First-principles data

Ga-site Fe (FeGa) in cubic GaAl₃P₄ (No. 215) (alloy with an ordered atomic arrangement) was studied in DD-RSH-CAM, where its Fe–P nearest-neighbour bond length for charge 0 equals 2.40 Å, its Fe dopant offset from the lattice site at q = 0 equals 0.00 Å, its Fe–P nearest-neighbour bond length for charge -1 equals 2.44 Å and its Fe dopant offset from the lattice site at q = -1 equals 0.00 Å. Within r²SCAN+rVV10, the band of the rock of CH3 bonded to N (the 4th highest in wavenumber of 4 such; 3 modes per cell) at the reacting site after the step Hf-O-H* + SiH(NMe2)3 → Hf-O-SiH(NMe2)2* + HNMe2 (earlier: HfCl4 binds at O-H and loses Cl as HCl, then H2O replaces the grafted group's Cl with OH, releasing HCl (three times)) on SiO₂(101) (α-cristobalite, 4.9 single silanols/nm²) (in-plane cell area of 1.6 nm²) (remark: such values missed their lab check in r2SCAN+rVV10; the product may have lower forms) is found to have an intensity-weighted band center in the harmonic approximation of 1099 1/cm and a harmonic wavenumber with deuterium substituted for hydrogen of 847 1/cm. Within r²SCAN+rVV10, the band of the Al-O stretch of OH bonded to two Al (2 modes per cell) at the reacting site before the step O-H* + O-MoF5* → (O)2MoF4* + HF (earlier: MoF6 binds at O-H and loses F as HF) on hydroxylated α-Al2O3(0001), with 15.3 bridging OH per nm² (1.4 nm² cell) (remark: less sure, as it couples to atoms that were held) is found to have a fraction of the band's vibrational character from the assigned motion of 67 %. W(C₂H₅)F* dissociation into WF* and C₂H₅* on W(110) was studied in rev-vdW-DF2, where its W-C bond length in the transition state (breaking bond) equals 2.67 Å, its magnitude of the TS imaginary frequency with the slab atoms held fixed equals 159 1/cm, its net charge on the adsorbate at the saddle point (Bader partitioning) equals -0.43 e and its zero-point energy contribution to the forward activation barrier equals -0.02 eV. Within LAK on r²SCAN geometries, an O atom (bonded to 1 In and 3 Zn; 3.14 Å from the defect) at an O vacancy holding one H (charge -1; as H on metal; the missing O was bonded to 1 In and 2 Zn; nearest metals Zn at 1.8 Å, In at 1.9 Å, Zn at 1.9 Å, In at 3.1 Å and Ga at 3.5 Å) in amorphous In-Ga-Zn oxide (In:Ga:Zn = 3:1:2) (remark: such values missed their lab check; a learned potential made the glass; it may ionize in a larger cell; metals trap two of the electrons, and in HSE06 such forms are almost never as stable as charge +1; the sign means little, as η is near 1) is found to have an oxygen-17 quadrupolar coupling C_Q of -2.59 MHz. Within PBEsol on HSE06 geometries, a La–Si defect pair (LaHf–SiHf) in monoclinic hafnium oxide (No. 14) (charge 0, spin 1/2, about C1 symmetry, nucleus: Hf with 7 O at 2.01 to 2.27 Å, 2.14 Å from the atom with the most spin) (remark: a lower, rearranged state exists; the isotropic part lacks core polarization) is found to have an isotropic hyperfine coupling constant of ¹⁷⁷Hf of -14.7 MHz and a dipolar ¹⁷⁷Hf hyperfine coupling constant T (A∥ = a_iso + 2T) of 0.57 MHz. Within HSE06 on r²SCAN geometries, an O atom (bonded to 3 Ga; 2.37 Å from the defect) at an O vacancy holding one H (charge +1; as H on metal; the missing O was bonded to 3 Ga; nearest metals Ga at 1.9 Å, Ga at 2.3 Å, Ga at 2.7 Å, Ga at 2.9 Å and Ga at 2.9 Å) in amorphous In-Ga oxide (In:Ga = 1:2) (remark: such values missed their lab check; a learned potential made the glass) is found to have an oxygen-17 quadrupolar coupling C_Q of 7.02 MHz. the gas-phase dissociative electron attachment e⁻ + MgCpCl → MgCp⁻ + Cl was studied in r²SCAN-D4//ωB97X-D3(BJ) (remark: not checked against measurements), where its 0 K thermochemical threshold energy equals 4.10 eV. Within HSE06 on r²SCAN geometries, an O atom (bonded to 2 Ga and 1 Zn; 3.73 Å from the defect) at an O vacancy (charge 0; the missing O was bonded to 3 Ga; nearest metals Ga at 1.6 Å, Ga at 1.7 Å, Zn at 3.4 Å, Zn at 3.4 Å and Ga at 3.5 Å) in Ga-Zn-O in the amorphous phase (Ga:Zn at. ratio 2:1) (remark: such values missed their lab check; a learned potential made the glass; includes a lasting rearrangement of the glass) is found to have an oxygen-17 quadrupolar coupling C_Q of 4.95 MHz. Within ωB97M-V//r²SCAN+rVV10, adsorption of ZrCl₄ on fluorinated wurtzite ZnO(0001) carrying 5.6 bridging F per square nanometre (coverage 0.92 × 10¹⁴ cm⁻², molecular state) (remark: not checked against measurements; the slab has an unscreened polarization field; at best metastable, as a reacted form is lower in r2SCAN+rVV10; a bond of the surface opens) is found to have an E_ads (negative for stable adsorption) of -3.03 eV. Hf diffusing by the vacancy mechanism in cubic ruthenium monosilicide (No. 221) (Si-substitutional, in a pair with V_Si, rich limits at Δμ_i = 0 or zero vacancy formation energy, whichever is reached first, without other compounds) was studied in optB86b-vdW on r²SCAN geometries (remark: the same calculation in r2SCAN missed its lab check; diffusion in real samples may be far faster), where its activation energy of diffusion with equilibrium vacancies, Ru-rich equals 3.49 eV and its activation energy of diffusion with equilibrium vacancies, Si-rich equals 4.09 eV. the AlCl₃I* → AlCl₃* + I* step on the (001) face of Al/Cu-terminated η2-CuAl, indexed with b < c < a was studied in RPBE//rev-vdW-DF2 (remark: this method puts whole depositions too far uphill), where its ΔE_rxn (species adsorbed separately) equals -0.58 eV.